Compound, System, Theory, Remark, Result
amorphous HfO2 with 6.7 OH per nm², "reaction O-H* + MoCp2H2 → O-MoH2(C5H5)* + CpH (MoCp2H2 = bis(cyclopentadienyl)dihydridomolybdenum), 1.19 nm² cell", r2SCAN+rVV10, one patch of a glass that a learned potential made, Mo–O bond length of the newly formed bond in the product 1.87 Å
a-SiO2 with a surface OH coverage of 4.1 per nm², "reaction C8H18O3P* + H2 → OctPO3H2 + H* at a full inhibitor layer of octylphosphonic acid (bound by OctPO3H2 + OH* → PC8H18O3* + H2O; 4.1 per nm²), surface cell area 1.45 nm²", ωB97M-V//r2SCAN+rVV10, r2SCAN+rVV10 missed its lab check on layers' densities and losses; one patch of a glass that a learned potential made; the reference surface relaxed to a lower form; the slab has a lower form, "activation barrier from the adsorbed state 1.82 eV; transition-state energy relative to the separated reactants 1.74 eV; ΔE_rxn (separated reactants → adsorbed products) 1.01 eV; overall reaction energy, separated reactants to separated products 2.45 eV; byproduct desorption energy, E_des 1.44 eV"
bare W(110) surface, "reaction AlMe2(OiPr) → AlMe(OiPr)* + Me* (AlMe2(OiPr) = isopropoxodimethylaluminium) at a full inhibitor layer of butanethiol (bound by BuSH → C4H9S* + ½ H2; 6.1 per nm²), surface cell area 1.48 nm²", optB88-vdW//r2SCAN+rVV10, "not checked against measurements; a higher saddle may lie on the way; from a constrained structure, not a true saddle; the inhibitors move aside, over an unknown barrier", "transition-state energy relative to the separated reactants 3.23 eV; activation barrier from the adsorbed state 3.74 eV; ΔE‡ shift of the TS level by the inhibitor (inhibited − uninhibited, best site on each) 5.76 eV"
bare Cu(111) surface, "reaction [C4H9S]* + MoO2Cl2 → Cl* + [C4H9S]MoO2Cl at a full inhibitor layer of butanethiol (bound by BuSH → C4H9S* + ½ H2; 6.1 per nm²), less one molecule per cell,, 1.48 nm² periodic slab, gas held at 10 Pa", transition-state theory on rev-vdW-DF2//r2SCAN+rVV10, "not checked against measurements; from a constrained structure, not a true saddle; the top may be a constrained point on the way into the layer; with estimated vibrations", "Arrhenius Ea of the reaction from the adsorbed state at 400 °C 0.50 eV; log k (base 10, k in s⁻¹) for the surface reaction from the adsorbed state at 400 °C 9.5"